First-principles data

At the DFT (r2SCAN) level, La2Ni2Au in Cmmm shows an E_f of -0.52 eV/atom.